Calculated properties

With r2SCAN+rVV10, we obtain for the reaction RuCpEt(CO)2 → Ru(C5H5)Et(CO)* + CO* (RuCpEt(CO)2 = dicarbonyl(cyclopentadienyl)(ethyl)ruthenium) at a full inhibitor layer of acetic acid (bound by AcOH → C2H3O2* + ½ H2; 5.6 per nm²), less one molecule per cell, on bare (100) face of TiN (surface cell area 1.78 nm²) (remark: not checked against measurements) an apparent barrier (transition state vs. separated reactants) of 0.66 eV, an energy barrier with respect to the adsorbed state of 1.90 eV, a change in transition-state energy on inhibition, inhibited minus uninhibited, most favourable site on each surface of 1.28 eV and a ΔEr for forming the adsorbed products from the non-interacting reactants of 0.55 eV. With transition-state theory on rev-vdW-DF2//r2SCAN+rVV10, we obtain for the reaction O-[C3H9Si]* + ZnEt2 → O-ZnEt* + [C3H9Si]Et (ZnEt2 = diethylzinc) at a full inhibitor layer of (dimethylamino)trimethylsilane (bound by SiMe3(NMe2) + H* → SiC3H9* + C2H7N; 2.5 per nm²), less one molecule per cell, on amorphous HfO2 surface with an OH density of 6.7 nm⁻² (1.19 nm² supercell, gas pressure 10 Pa) (remark: not checked against measurements; one patch of a glass that a learned potential made; with estimated vibrations) a log10(net TOF / s⁻¹) at 150 °C, without competing reactions of -17.9, a log10(net TOF / s⁻¹) at 250 °C, without competing reactions of -14.6 and a log10(net TOF / s⁻¹) at 350 °C, without competing reactions of -12.4.